B1 O3 W1 (#15) was studied in r²SCAN, where its net moment equals 0.00 μB/atom.

Cu1 O3 Ra2 (#71) was studied in r²SCAN+U, where its volume equals 18.5 Å³/atom.

Li2ZnSeS (P3m1) was studied in r²SCAN, where its bulk modulus equals 39 GPa.

B4 Mg1 N3 Sc4 (#164) (spin-orbit: if heavy) was studied in phonons alone in r²SCAN, at 300 K, where its phonon-limited resistivity at 300 K equals 25.89 μΩ cm and its mean free path of electrons at 300 K in r2SCAN, with any correction for spin-orbit coupling equals 12.0 nm.

Within r²SCAN, the (107) surface of As3 Ba2 Ca2 F5 Zn3 (#129) is found to have a surface energy of 0.50 J/m2.

Within r²SCAN, Ag1 Cu4 O8 Y1 (#82) (temperature: 300) is found to have a lattice thermal conductivity in its best direction at 300 K by the Boltzmann equation in r2SCAN of 8.81 W/(m K), a mean lattice thermal conductivity with one isotope of each element at 300 K by the Boltzmann equation in r2SCAN of 6.95 W/(m K), a share of the heat-carrying phonons' scattering that is by four-phonon collisions at 300 K by the Boltzmann equation in r2SCAN of 7.7 %, a free path beyond which half of the heat is carried at 300 K by the Boltzmann equation in r2SCAN of 60.2 nm, a lattice thermal conductivity along a at 300 K by the Boltzmann equation in r2SCAN of 5.97 W/(m K) and a lattice thermal conductivity along b at 300 K by the Boltzmann equation in r2SCAN of 5.97 W/(m K).

HfTiNb4S18 (Pm) was studied in r²SCAN, where its width of the hyperbolic range of photon energy equals 1.18 eV, its chroma C* equals 6, its lightness L* equals 66, its redness a* equals 2, its yellowness b* equals 6 and its least plasma energy over polarisations equals 0.71 eV.

Within r²SCAN's bands fitted to HSE06's (with spin-orbit coupling), Cs2 K1 Sb1 (#194) (temperature: 300, bands: hse06, carriers: holes, doping: 19) is found to have a band gap of the bands used, in HSE06 with spin-orbit coupling of 0.87 eV.

Mn1 Pd3 (#194) was studied in r²SCAN, where its energy of formation equals -0.34 eV/atom.

Within r²SCAN+rVV10, the (102) surface of defect chalcopyrite zinc selenogallate (#82) is found to have a surface energy of 0.67 J/m2.

Within r²SCAN+rVV10, the (001) surface of CuAu-I GaAlAs<sub>2</sub> is found to have a surface energy of 1.09 J/m2.

The (10-13) surface of B4 Mg1 Sc1 (#191) was studied in r²SCAN, where its surface energy equals 2.34 J/m2.